Computed values

PBEsol on HSE06 geometries predicts that Al_Hf–F_i in monoclinic hafnium(IV) oxide (space group P21/c) (defect charge -1, electron spin 1/2, point symmetry ~C1) (remark: this charge is never the stable one) has an integrated spin density summed over all Al sites of 0.00 electrons, an integrated spin density summed over all F sites of 0.00 electrons, an integrated spin density summed over all Hf sites of -0.02 electrons and an integrated spin density summed over all O sites of 1.02 electrons. HSE predicts that Re_Ge in germanium (net spin moment: 1 μB for charge 0, 0 μB for charge -1) (remark: such values missed their lab check) has a photoluminescence linewidth at 0 K for recombination of a conduction-band electron with the defect in charge state 0 of 0.08 eV. transition-state theory on r2SCAN+rVV10 predicts that the reaction HfCp2Me2 → Hf(C5H5)2Me* + Me* (HfCp2Me2 = bis(cyclopentadienyl)dimethylhafnium) at a full inhibitor layer of acetylacetone (enol) (bound by Hacac → C5H7O2* + ½ H2; 2.7 per nm²), less one molecule per cell, on bare tungsten(110) (1.48 nm² supercell, gas pressure 10 Pa) (remark: not checked against measurements; no saddle was found; the products lie above the transition state; with estimated vibrations) has a log10 of the one-way (forward) rate per site in s⁻¹ at 250 °C, with no reverse reaction of 3.4. r2SCAN+rVV10 predicts that an O atom (bonded to C and Ti; accepting an H bond from N; one of 4 alike) of intact adsorbed Ti(OiPr)4 on β-Si3N4(0001) with 6.0 NH2 and 6.0 NH per nm² (coverage 0.67 per nm²) has an O–C bond length of 1.42 Å, an O–Ti bond length of 1.85 Å, an acceptor···H separation in the H bond accepted from N–H of 2.05 Å and a height h above the top non-H atom of the adsorbate-free slab of 1.8 Å. r2SCAN+rVV10 predicts that HCl adsorbed on Ir(111)-(2×2)-O with 0.25 ML O in fcc hollows (coverage 0.98 × 10¹⁴ cm⁻², molecular state) (remark: at best metastable, as a reacted form is lower in r2SCAN+rVV10) has an adsorbate net charge from Bader analysis of 0.12 e and an adsorption-induced work function change of -0.44 eV. r2SCAN on HSE06 geometries gives In_Si–Sn_Si in elemental silicon (defect charge 0, electron spin 1/2, point symmetry close to C_3v) an integrated spin density summed over all In sites of 0.13 electrons, an integrated spin density summed over all Si sites of 0.64 electrons and an integrated spin density summed over all Sn sites of 0.23 electrons. r2SCAN+rVV10 gives Zn and Ta co-doped wurtzite GaN (16.7% and 8.33% of cation sites, respectively) (zero stress, one Ga36Zn8Ta4N48 special quasirandom structure (SQS), single-domain) (remark: not checked against measurements) a C11 of 320 GPa, a C12 of 134 GPa, a C13 of 105 GPa, a C33 of 342 GPa and a C44 of 82 GPa. HSE06 on r2SCAN geometries gives an O atom (bonded to 2 In, 1 Ga and 1 Zn at 1.97 to 2.23 Å) in amorphous In-Ga-Zn oxide (In:Ga:Zn = 4:2:3) (defect-free, quenched sample 2) (remark: such values missed their lab check; a learned potential made the glass) a C_Q(¹⁷O) of -3.49 MHz. r2SCAN+rVV10 predicts that the reaction Si-N + HF → Si-F + H-N of one molecule with one Si-N bond in hydrogenated amorphous silicon carbonitride (SiCN:H) with 21% H (modelled as Si46N32C26H28) (at one 1.77 Å bond picked for a low transition state, with the attacked Si bonded to 1 H and 3 N, and the leaving N to 3 Si at angles of 113° and 116° to the bond, at the transition state) (remark: the glass is a bond-switching model) has an imaginary frequency ω_i of the unstable mode in an otherwise rigid glass of 110 cm⁻¹, a distance between the attacked Si and the leaving N of 1.87 Å, a distance from the molecule-derived F to the attacked Si site of 2.31 Å, a separation between the incoming molecule's F and the transferred H of 1.51 Å and a r(leaving N···transferred H) of 1.07 Å. r²SCAN gives Cl at the Cu(111)/TiN(111) coincidence interface with N-terminated TiN (1 solute per 0.66 nm², 4:3 surface unit cell match, twist angle 30°, TiN strain -2.4% and -2.4%) (remark: not checked against measurements; an idealized interface, with no sites tried inside the TiN) a free-surface segregation energy of a solute from a substitutional site in bulk Cu to the TiN fracture surface (negative if bound) of -3.86 eV. HSE predicts that N on O's site in amorphous Ga-Zn oxide (Ga:Zn = 1:5) (at an O site originally bonded to Zn at 1.89 Å, Zn at 1.94 Å, Zn at 1.96 Å, Zn at 2.19 Å) (remark: a learned potential made the glass; not checked against measurements, and a related check on crystals missed; one site in one model) has a (-/+) thermodynamic transition level above the valence band edge of 1.70 eV. RPBE ΔSCF on r2SCAN+rVV10 geometries gives an N atom (bonded to 2 H, and to 2 Ru of the surface) of intact adsorbed NH2 on clean (110)-oriented RuAl surface (coverage 1.00 × 10¹⁴ cm⁻²) (remark: its lab check passed, but had no case like this) a N 1s core-electron binding energy (CEBE) from E_F on a scale anchored to one measured line of 398.43 eV. r²SCAN gives an In atom (bonded to 5 O at 2.05 to 2.16 Å) in amorphous InGaZnO4 of low density (5.53 g/cm³) (defect-free, quenched sample 6) (remark: such values missed their lab check, which had only other elements; a learned potential made the glass; the sign means little, as η is near 1) a nuclear quadrupole interaction constant C_Q(¹¹⁵In) of 120 MHz and a quadrupolar asymmetry parameter η_Q of 0.91. ωB97M-V//ωB97X-D3(BJ) gives gaseous ZrF(OH)2 (name: fluorodihydroxozirconium) a Zr 4d character of the orbital vacated on vertical ionization of 62 %, a Zr 5s character of the orbital vacated on vertical ionization of 34 % and a root-mean-square (RMS) radius of the orbital from which the electron is removed in vertical ionization of 1.6 Å. r2SCAN+rVV10//rev-vdW-DF2 predicts that *CCC(C)O → *CCCC + *O over Ru(10-11) (remark: the same calculation in rev-vdW-DF2 missed its lab check) has a forward barrier E_a,fwd, referenced to the adsorbed reactant of 1.21 eV. RPBE gives boron at the coherent interface between Ir(111) and Ru(0001) (one impurity atom per 0.77 nm², near-coincidence match of 1:1 surface cells, in-plane rotation 0°, misfit accommodated by straining the ruthenium 0.5% and 0.5%) (remark: the same calculation in r2SCAN missed its lab check; an idealized interface, with no sites tried inside the Ru; the conductor would break within itself first) a free-surface minus interface segregation energy per solute atom (Rice-Wang, negative = embrittling), with the solute on the Ru fracture surface of -0.63 eV. B3LYP-D4/C-PCM predicts that TS2 for cleavage of the Y–O bond of the Y2O3 model cluster YCl2(H2O)-OY(OH)2(H2O) by H3PO4 in water (3 further explicit waters, etchant at 1 mol/L, a path on which the metal first binds the new group; at this point: H transfer) has an Y-O bond distance (bond to the leaving group) of 2.383 Å and a modulus of the imaginary frequency ω_i of 660 cm⁻¹. ωB97M-V//ωB97X-D3(BJ) predicts that the gas-phase dissociative ionization e⁻ + tBuCOOH → (CH3)2CC(O)OH⁺ (rearranged) + CH3 + 2 e⁻ (parent molecule: pivalic acid) has a thermochemical threshold at 0 K of 10.39 eV. LC-ωPBE-D3(BJ)/SMD//B3LYP-D4 predicts that the aqueous-phase hydrolysis of the Si-O linkage by H3O⁺ in the SiF3-OSi(OH)2F cluster representing SiO2 (3 additional explicit water molecules, 1 M etchant, associative mechanism) (remark: this method missed its lab check; probably too high, as the hydronium must stay beside the bond) has a Gibbs free energy of activation ΔG‡ at 25 °C for the greatest climb from the reactants or any previously reached minimum of 72.4 kJ mol⁻¹ and a log10 k (Eyring, per bond, k in s⁻¹, 25 °C, 1 M etchant) of 0.1. RPBE-D3//r2SCAN+rVV10 gives H2S adsorbed at the bare (001) face of monoclinic ZrO2 (coverage 0.93 × 10¹⁴ cm⁻², molecular state) (remark: not checked against measurements; the surface is metastable, as it has a lower form; at best metastable, as a reacted form is lower in r2SCAN+rVV10) an electronic adsorption energy ΔE_ads, exothermic negative of -0.73 eV. ωB97X-D3(BJ) gives gaseous InMe2(iPr) (name: isopropyldimethylindium) a distance from the In centre to the nearest ligand C atom of 2.154 Å, a longest center-to-ligand In–C distance of 2.168 Å, a narrowest C–In–C angle of 119 ° and a widest C–In–C angle of 121 °. RPBE//r2SCAN+rVV10 predicts that initially clean Al(110) after adsorption of 2.2 Br atoms per nm² (surface unit cell of 0.90 nm²) (remark: r2SCAN+rVV10 missed its lab check on level shifts) has a surface work function of 4.87 eV and a Φ(modified) − Φ(unmodified) of 0.85 eV. binary-encounter-Bethe (BEB) theory on Hartree-Fock orbitals with an ωB97M-V threshold gives gaseous SnH3(SH) (name: trihydrido(sulfanyl)tin) (remark: not checked against measurements) a maximum of the total ionization cross section σ_ion(E) for electron collisions of 9.27 Å² and an energy of the electron-impact ionisation cross-section maximum of 58 eV. ωB97M-V//ωB97X-D3(BJ) predicts that gaseous PI⁺ (cation of: phosphorus monoiodide) has a 2S+1 (ground state) of 2.